Calculated properties

[ωB97M-V/C-PCM//B3LYP-D4] cleavage of the Al–O bond by HCl in water for the Al(OH)F(H₂O)-OAl(OH)₂(H₂O) cluster model of Al₂O₃, with 3 extra waters treated explicitly, 1 mol L⁻¹ preassembled etchant, metal first coordinates the incoming group (remark: this method missed its lab check; the metal has fewer neighbors than in many solids, so may react far more easily than its film; the metal may hold too few waters; ωB97M-V's barriers on metals are below measured ones; forms with a further bridge, which can be much lower, were left out): Gibbs energy barrier at 25 °C (largest rise from the reactants or any minimum reached first) = 63.1 kJ/mol, log10 of the Eyring rate per bond in s⁻¹ (25 °C, 1 mol/L of preassociated etchant) = 1.7
[rev-vdW-DF2] SiH₃SiH₂ adsorbed on Si-terminated CoSi₂(111) precovered with 9.0 Cl per nm², A = 1.12 nm² (remark: this method missed its lab check on clean surfaces; the layer rearranges into a higher form than its reference, and a lower one may exist; an adsorbed state may be short-lived; may include a further rebuilding of the surface): formation energy (against SiH4(g) and H2(g)) = 0.64 eV
[RPBE on r²SCAN geometries] TiB2 in P6/mmm, Sn migration by the vacancy mechanism, on Ti's site, paired with a vacancy of Ti, rich limits set by the pure elements or spontaneous vacancies, ignoring other compounds (remark: the same calculation in r2SCAN missed its lab check; may not be converged with the cell's size; an upper bound; diffusion in real samples may be far faster): activation energy of diffusion with equilibrium vacancies (Ti-rich) = 9.84 eV, activation energy of diffusion with equilibrium vacancies (B-rich) = 6.73 eV
[r²SCAN+rVV10] Ge(110), with one F on each top Ge atom, etch step (*Ge)(*GeF)2GeF + H2O(g) → (*Ge)(*GeF)2Ge(OH) + HF(g) (H2O replacing F), 1.36 nm² cell: length of the new Ge-O bond in the product = 1.76 Å
[DFT (r2SCAN)] zinc blende AlN with Li on 16.7% of the cation sites and Ta on 16.7% of the cation sites, stress-free, one quasi-random Al32Li8Ta8N48 cell (remark: not checked against measurements): lattice constant a = 4.478 Å
[PBEsol ΔSCF on r²SCAN+rVV10 geometries] fluorinated α-Al2O3(0001), with 15.3 bridging F per nm², surface Al atom (bonded to 2 F and 3 O, and to C of the adsorbate; 0.8 Å below the adsorbate-free surface's top heavy atom) beside reacted CH2 (turned into CH2F (with F from the slab, on Al)), coverage 0.73 per nm² (remark: its lab check passed, but had no case like this; other products may be lower): core-level Al 2p3/2 binding-energy shift (relative to the substrate's own line) = -0.12 eV
[rev-vdW-DF2//r²SCAN+rVV10] initially unpassivated aluminum (100) surface with bromine adsorbed to an areal density of 0.8 atoms/nm², reaction 1/2 Br2(g) → Br(surface), cell area 1.27 nm² (remark: r2SCAN+rVV10 missed its lab check): mean reaction energy (from zero up to this coverage) = -1.75 eV
[HISS] monoclinic HfO2 in P21/c, W on Hf's site next to a vacancy of Hf, net spin 2 μB at charge +2 and 1 μB at charge +1 (remark: the same atoms are lower as another defect; the pair isn't bound at some charges; the host also self-traps holes; such values missed their lab check): vertical photoionization energy (hole release from charge +2) = 3.21 eV
[HSE06-D3(BJ)//r²SCAN+rVV10] (100) HfF₄, reaction Hf* + 4 F* + 2 Hdmae(g) → Hf vacancy + HfF2(dmae)2(g) + 2 HF(g) (dmae = 2-dimethylaminoethoxide) at a top Hf atom (originally bonded to 6 F), cell area 1.52 nm² (remark: r2SCAN+rVV10 missed its lab check on which materials etch): overall reaction energy per atom removed = 2.95 eV
[RPBE ΔSCF on r²SCAN+rVV10 geometries] bare TiSi₂ (001) substrate (C54 phase), C atom (bonded to 3 H, and to Si of the surface) of intact adsorbed CH3, adsorbed at an areal density of 0.64/nm² (remark: not checked against measurements; the thin slab distorts; the surface is metastable, as it has a lower form): core-level C 1s binding-energy shift (relative to C bonded to 4 H in gaseous CH4, after adding the adsorbate-free surface's work function) = -2.86 eV
[r²SCAN+rVV10//rev-vdW-DF2] Al[CH₃CH(CH₂)CH₃]2 adsorbed on NiAl(100) terminated by a layer of Al atoms (remark: the same calculation in rev-vdW-DF2 missed its lab check; some starts fell apart, so it may be short-lived): formation energy (against Al(s), CH4(g) and H2(g)) = 4.12 eV
[DFT (r2SCAN)] Zn₄SeS₃ in P4̄3m, Cr dopant on a Zn site (CrZn), alloy with ordered site occupancies: Bader charge of the Cr atom (defect charge +2) = 1.40 e, Bader charge of the Cr atom (defect charge +1) = 1.37 e, Bader charge of the Cr atom (defect charge 0) = 1.19 e, Bader charge of the Cr atom (defect charge -1) = 0.87 e